Simulation summary

Q: What does rev-vdW-DF2 give for AgPb4O4Cl (P4/n) (-1.5% biaxial strain in the (001) plane)?
A: The theoretical minimum vertical band gap is 2.489 eV.

Q: What does PBE+D3(BJ) give for CdI2-type SiS2?
A: The theoretical minimum vertical band gap is 1.972 eV.